We ran rev-vdW-DF2 on ordered Cd$_{0.5}$Hg$_{0.5}$O [Pmmn] and found that its formation energy is -0.73 eV per atom. We ran PET-OMAD-S (machine-learned potential) on Ag$_3$BrI$_2$ [Imm2] and found that its formation energy is -0.32 eV per atom.